Calculations on ScCoIr2B2 (space group Cccm) (biaxial ε_∥ = -1%, (010) plane) with PET-OMat-S (machine-learned potential) yield a lowest q = 0 optical phonon frequency ν_opt (minus sign if imaginary) of 38.77 cm^-1.
With PET-OMat-S (machine-learned potential), we obtain for AuPbSb (space group F-43m) a lowest q = 0 optical phonon frequency ν_opt (minus sign if imaginary) of 57.00 cm^-1.
Calculations on LiSrP (space group P-6m2) (biaxial ε_∥ = -2.4%, (11-20) plane) with AM05 yield a lowest q = 0 optical phonon frequency ν_opt (minus sign if imaginary) of 145.0 cm^-1.
With DFT-PBEsol, we obtain for Cu2Zn3O5 (space group R3m) (at the lattice parameters of Cd2Zn3O5) a lowest q = 0 optical phonon frequency ν_opt (minus sign if imaginary) of 53.78 cm^-1.
With DFT-r2SCAN, we obtain for CuInPbTe3Se (space group P1) a lowest q = 0 optical phonon frequency ν_opt (minus sign if imaginary) of 43.35 cm^-1.
Calculations on Al4P3As (space group I-42m) (+2.4% uniaxial strain along [001]) with DFT-PBEsol yield a lowest q = 0 optical phonon frequency ν_opt (minus sign if imaginary) of 120.7 cm^-1, an orientation-averaged phonon thermal conductivity at 300 K of 39.25 W/m·K, a κ_L perpendicular to c at 300 K of 39.70 W/m·K, a lattice thermal conductivity parallel to c (300 K) of 38.36 W/m·K and an orientation-averaged phonon thermal conductivity at 300 K for isotopically pure material of 39.25 W/m·K.
Calculations on ZnCdCl4 (space group P2221) with DFT-r2SCAN yield a lowest q = 0 optical phonon frequency ν_opt (minus sign if imaginary) of 28.58 cm^-1, a one-third of the trace of the high-frequency dielectric tensor of 2.841 and a directionally averaged long-wavelength refractive index of 1.685.
With SevenNet-0 (machine-learned potential), we obtain for VNbMoP3 (space group R3) (biaxial ε_∥ = +1.6%, (0001) plane) a lowest q = 0 optical phonon frequency ν_opt (minus sign if imaginary) of 100.7 cm^-1.
With GFN1-xTB (tight binding), we obtain for ZrW2S5Se (space group Cm) (at 6 GPa) a lowest q = 0 optical phonon frequency ν_opt (minus sign if imaginary) of 67.33 cm^-1.
Calculations on HfPt2Ga (space group P63/mmc) (biaxial ε_∥ = +0.75%, (11-20) plane) with PET-OMAD-S (machine-learned potential) yield a lowest q = 0 optical phonon frequency ν_opt (minus sign if imaginary) of 57.16 cm^-1.
With DFT-PBEsol, we obtain for BaGa2As2O7 (space group R32) a lowest q = 0 optical phonon frequency ν_opt (minus sign if imaginary) of -37.64 cm^-1, a one-third of the trace of the high-frequency dielectric tensor of 3.267, a directionally averaged long-wavelength refractive index of 1.807 and a double refraction (n_e − n_o) of -0.098.
Calculations on Sc4TiVNi6 (space group C2/m) (5 GPa) with DFT-r2SCAN yield a lowest q = 0 optical phonon frequency ν_opt (minus sign if imaginary) of 43.50 cm^-1.
Calculations on ScNb2B6 (space group P6/mmm) with DFT-PBEsol yield a lowest q = 0 optical phonon frequency ν_opt (minus sign if imaginary) of 239.2 cm^-1, a basal-plane ρ_e-ph at 300 K of 6.640 μΩ·cm, a ρ_ph(300 K) along c of 7.570 μΩ·cm, a total EPC strength λ of 0.289 and an electron mean free path at 300 K of 16.41 nm.
With DFT-PBEsol, we obtain for SrCaCl2 (space group R-3m) a lowest q = 0 optical phonon frequency ν_opt (minus sign if imaginary) of 63.40 cm^-1.
Calculations on SiTe2 (silicon ditelluride) (space group P21/c) with rVV10 yield a lowest q = 0 optical phonon frequency ν_opt (minus sign if imaginary) of 38.91 cm^-1.
Calculations on ScAlN2 (space group P-4m2) (6 GPa) with DFT-PBEsol yield a lowest q = 0 optical phonon frequency ν_opt (minus sign if imaginary) of 266.8 cm^-1, an orientation-averaged phonon thermal conductivity at 300 K of 86.29 W/m·K, a κ_L perpendicular to c at 300 K of 102.4 W/m·K, a lattice thermal conductivity parallel to c (300 K) of 53.99 W/m·K and an orientation-averaged phonon thermal conductivity at 300 K for isotopically pure material of 86.36 W/m·K.